DFT results

r²SCAN on HSE06 geometries run on B1 magnesia, iron on the magnesium site, charge -1, spin 3/2, about D2h symmetry, nucleus: O with 5 Mg at 2.01 to 2.09 Å and 1 Fe at 2.22 Å, 2.22 Å from the atom with the most spin, mean of 2 alike (remark: in a test radical the isotropic part was over 25% off the all-electron value) finished: ¹⁷O hyperfine coupling (A_xx + A_yy + A_zz)/3 = -11.5 MHz, axial component of the ¹⁷O hyperfine tensor, (A∥ − A_iso)/2 = -1.48 MHz
r²SCAN+rVV10 run on hydroxylated hexagonal La2O3(0001) at a coverage of 10.0 OH per nm², band of the bend of OH bonded to Hf and two La (the highest in wavenumber of 3 such; one mode per cell) at the reacting site before the step O-H* + O-HfCl3* → (O)2HfCl2* + HCl (earlier: HfCl4 binds at O-H and loses Cl as HCl), supercell cross-section 1.2 nm² (remark: such values missed their lab check in r2SCAN+rVV10; one of several forms of this termination) finished: harm. freq. = 851 cm⁻¹, ω_harm (D in place of H) = 619 cm⁻¹
r²SCAN+rVV10 run on (2×1)-reconstructed Si0.5Ge0.5(100) with each dimer atom capped by a single Cl, C atom (bonded to 3 H and N; C-N 1.45 Å; one of 6 alike) of intact adsorbed Hf(NMe2)4, surface coverage 0.82 nm⁻² (remark: one random arrangement of the alloy; at best metastable, as a reacted form is lower) finished: smallest bond length d(C–H) = 1.09 Å, longest C–H bond length = 1.10 Å, height above the topmost non-hydrogen atom of the adsorbate-free surface = 3.7 Å
PBEsol ΔSCF on r²SCAN+rVV10 geometries run on fluorine-terminated m-HfO2(001) with a bridging F density of 7.6 nm⁻², C atom (bonded to 2 H and 2 C; one of 2 alike) of intact adsorbed Ru(EtCp)2, surface coverage 0.95 nm⁻² (remark: its lab check passed, but had no case like this; one of several forms of this termination; the surface is metastable, as it has a lower form) finished: BE(C 1s) relative to E_vac of the surface prior to adsorption (single-line experimental calibration) = 290.29 eV
PBEsol ΔSCF on r²SCAN+rVV10 geometries run on α-cristobalite SiO2(101) with 2.4 OSiMe3 and 2.4 OH per nm², C atom (in a molecule with no bond to the surface; bonded to 3 H and C; one of 3 alike) of intact adsorbed tBuCOOH, coverage 0.61 per nm² (remark: its lab check passed, but had no case like this; one of several forms of this termination; at best metastable, as a reacted form is lower) finished: BE(C 1s) relative to E_vac of the surface prior to adsorption (single-line experimental calibration) = 289.82 eV
r²SCAN+rVV10 run on a free-standing (010) film of 6 cation layers cut from monoclinic (P21/c) Hf0.5Zr0.5O2, Hf and Zr in alternate planes, with 1 × (3 O replaced by 2 N) on each face per 27 Å² cell (remark: not checked against measurements) finished: abs. face-to-face vacuum-level offset = 0.09 eV, ionisation energy minus that of the adsorbate-free film (taken from the bulk valence band edge, mean of both sides) = -1.97 eV
r²SCAN+rVV10 run on anatase-type TiO2 with Ti-site co-doping by 1 Ga and 1 Sb per 16 formula units, most stable configuration found, stress-free, Pm symmetry (remark: not checked against measurements) finished: computed band gap = 2.65 eV
r²SCAN+rVV10 run on non-polar orthorhombic (Pbcn) HfO2 with Nd on 6.25% of the cation sites and compensating vacancies on 1.56% of the O sites, clamped to the polar phase's (111) plane at +2% biaxial strain, in its own lowest orientation, one quasi-random Hf30Nd2O63 cell finished: V per cation = 36.09 Å^3, average in-plane stress (positive = tensile, negative = compressive) = 3.4 GPa
optB88-vdW//rev-vdW-DF2 run on reaction Al(CH3)* + H* → Al* + CH4* on Al/Cu-terminated η2-CuAl(001) (axes b < c < a) (remark: this method puts whole depositions too far uphill) finished: energy of reaction with all species adsorbed separately = 0.01 eV
HSE06 on r²SCAN geometries run on amorphous oxide with a metal composition of In:Ga:Zn = 2:3:1, O atom (of a hydroxyl; neighbours Ga at 2.01 Å (which has 5 O), In at 2.18 Å (6 O), In at 2.38 Å (6 O); H at 0.972 Å; 0.97 Å from the defect) at interstitial H (charge +1; as a hydroxyl; nearest metals Ga at 2.5 Å, In at 2.6 Å, In at 2.8 Å, In at 2.8 Å and In at 3.1 Å) (remark: such values missed their lab check; a learned potential made the glass; the sign means little, as η is near 1) finished: C_Q(¹⁷O) = -6.17 MHz, asymmetry η_Q of the quadrupole coupling tensor = 0.96
r²SCAN on HSE06 geometries run on tetragonal strontium titanium oxide (No. 140), tungsten on the titanium site, charge +1, spin 1/2, about C1 symmetry, nucleus: Ti with 6 O at 1.89 to 2.00 Å, 3.92 Å from the atom with the most spin (remark: hardly checked against measurements for such a metal; much of the isotropic part may be the PAW potential's error; some of the distortion may be the host's own; the orbital term is left out, and may be large; in a test radical the isotropic part was over 25% off the all-electron value) finished: ⁴⁷Ti isotropic hyperfine coupling constant = 2.36 MHz
BEEF-vdW + harmonic transition-state theory on rescaled rev-vdW-DF2 geometries and vibrations run on outward migration of atomic nitrogen at the silicon-terminated (10-12) surface of NbSi2, N coverage 4.9 atoms/nm² (5 per cell), most weakly bound atom moving from its most stable subsurface site (depth ≤ 2.15 Å) to its most stable surface site, the rest staying adsorbed (remark: not checked against measurements) finished: log₁₀(k/s⁻¹) at 200 °C = 7.7, log₁₀(k/s⁻¹) at 300 °C = 8.7, log₁₀(k/s⁻¹) at 400 °C = 9.3